Compound; System; Theory; Remark; Transition level above valence band of Si0.75Ge0.25 (0/-1) [eV]; Transition level below conduction band of Si0.75Ge0.25 (0/-1) [eV]; Transition level above valence band of amorphous SiO2 (0/-1) [eV]; Transition level below conduction band of amorphous SiO2 (0/-1) [eV]
O dangling bond (backed by one Si) near the interface of SiO2 on Si0.75Ge0.25(110) strained to Si; 5.8 Å into the amorphous SiO2 from interface 1; HSE; "one site in one model; one charge is only metastable; this method missed its lab check"; -0.70; 1.59; 3.12; 4.35